With PBEsol, we obtain for the band of the symmetric C-H stretch of CH3 bonded to C (mixed with the symmetric C-H stretch of CH2 bonded to two C; one mode per cell) at the reacting site after the step N-H* + Si(nPr)Cl3 → N-Si(nPr)Cl2* + HCl on β-Si<sub>3</sub>N<sub>4</sub>(0001) with surface densities of 6.0 nm⁻² for NH<sub>2</sub> and 6.0 nm⁻² for NH (in-plane cell area of 1.5 nm²) (remark: not checked against measurements; the product may have lower forms) an IR intensity per cell with the field normal to the surface of 2.9 km/mol.
Calculations on the gas-phase dissociative ionization e⁻ + ZrCl2(OMe) → ZrCl2 + OCH3⁺ (rearranged) + 2 e⁻ with CCSD(T)//ωB97X-D3(BJ) (remark: not checked against measurements) yield a 0 K thermochemical limit for the reaction of 12.55 eV.
With PBEsol ΔSCF on r²SCAN geometries, we obtain for a silicon–vacancy defect pair (Si<sub>Hf</sub>–V<sub>O</sub>) in monoclinic ordered Hf<sub>0.5</sub>Zr<sub>0.5</sub>O<sub>2</sub> (space group Pc, monoclinic) (polar orthorhombic phase, Hf and Zr in alternate (001) planes, charge -2, on the O site with 2 Hf at 2.04 to 2.13 Å and 1 Zr at 2.17 Å, atom: O with 1 Si at 1.74 Å, 1 Hf at 2.08 Å and 1 Zr at 2.37 Å, 1.7 Å from the defect) (remark: such values missed their lab check) an O 1s XPS chemical shift vs. the equivalent site in the defect-free crystal of 0.30 eV and an O 1s core-level binding energy shift relative to the average over O sites in the perfect crystal of 0.07 eV.
With harmonic transition-state theory on r²SCAN+rVV10//rev-vdW-DF2, we obtain for bond scission in SiClI<sub>3</sub>* yielding SiClI<sub>2</sub>* + I* on Si-terminated TiSi(210) (axes chosen so that b < c < a) (remark: the same calculation in rev-vdW-DF2 missed its lab check on barriers; an adsorbate has partly split; it probably has a faster way to split) a log10(k<sub>1</sub>/s⁻¹), forward step, T = 200 °C of 10.5, a log10(k<sub>1</sub>/s⁻¹), forward step, T = 300 °C of 10.8 and a log10(k<sub>1</sub>/s⁻¹), forward step, T = 400 °C of 11.0.
Calculations on CN on CH/Ru(0001) at a precoverage of 7.9 CH/nm² (in-plane cell area 1.02 nm²) with rev-vdW-DF2 (remark: the layer has a lower arrangement that the search missed) yield a smallest bond length between C of the adsorbate and Ru of the surface of 1.96 angstrom, a smallest bond length between N of the adsorbate and Ru of the surface of 2.31 angstrom and a C–N bond length in the adsorbate of 1.23 angstrom.
With LAK on r²SCAN geometries, we obtain for an O atom (neighbours Zn at 2.10 Å (which has 4 O), In at 2.15 Å (5 O), In at 2.16 Å (3 O), In at 2.36 Å (6 O); 2.87 Å from the defect) at an O vacancy (charge +1; the missing O was bonded to 2 In and 1 Zn; nearest metals In at 2.0 Å, In at 2.5 Å, Zn at 2.7 Å, Ga at 3.3 Å and In at 3.6 Å) in low-density amorphous InGaZnO<sub>4</sub> (4.75 g/cm³) (remark: a learned potential made the glass; this form is never the stable one in HSE06) a s-orbital spin population in the atom's PAW sphere of 0.006 electrons and a p-electron spin moment of the atom within its PAW sphere of 0.072 electrons.
Calculations on N2O adsorbed on α-cristobalite SiO2(101) with 2.4 OSiMe3 and 2.4 OH per nm² (coverage 0.61 per nm², reacted: CH3N2O (with CH3 from the surface, on Si)) with RPBE-D3//r²SCAN+rVV10 (remark: not checked against measurements; one of several forms of this termination; other products may be lower) yield an adsorption energy with surface reaction, referenced to the gas-phase molecule (exothermic negative) of -0.25 eV.
Calculations on a hydrogen–oxygen defect pair (H<sub>i</sub>–O<sub>i</sub>) in monoclinic gallium oxide (charge -1, C1 but nearly Cs symmetry, local vibrational mode: the highest of 5, mainly a stretch of O-H) with HSE06 at r²SCAN's lattice (remark: rough, as the stretch pulls hard on its neighbours) yield a harmonic frequency of 2990 cm^-1.
With transition-state theory on ωB97M(2)//PBE0-D3(BJ) with Lindemann falloff, we obtain for the gas-phase reaction Mo(N(CH3)2)4 → Mo(CH3NCH2)(N(CH3)2)2 + HN(CH3)2 (remark: the same calculation in ωB97M-V missed its lab check on main-group rates; the products need a change of spin) a log₁₀ of the unimolecular rate constant k<sub>uni</sub> (s⁻¹) at 300 °C in 100 Pa of N<sub>2</sub> of -2.6.
Calculations on a barium dopant on a hafnium site (Ba<sub>Hf</sub>) in monoclinic hafnium oxide (space group P2<sub>1</sub>/c, monoclinic) (net magnetization 1 μB (q = +1), 0 μB (q = 0)) with DD-r²SCAN (remark: from an extrapolated curve; such values missed their lab check) yield a lattice relaxation energy in charge state +1, starting from the relaxed structure of charge state 0 of 1.22 eV and a mean number of phonons emitted (Huang–Rhys factor) on relaxing in charge state +1 from the charge 0 geometry of 34.
With rev-vdW-DF2 on r²SCAN+rVV10 geometries, we obtain for single Pb atom on freestanding monolayer h-BN with a tetravacancy (one N and its three nearest neighbours missing) (remark: not checked against measurements; leaving the opening costs more) an activation energy for penetration of the sheet from the site where it lands of 0.12 eV.
With B2GP-PLYP-D3(BJ)//ωB97X-D3(BJ), we obtain for gaseous BaI (name: barium monoiodide) (remark: not checked against measurements; the neutral has a lower form) a first vertical ionization energy of 4.96 eV and an electron affinity (adiabatic) of 1.05 eV.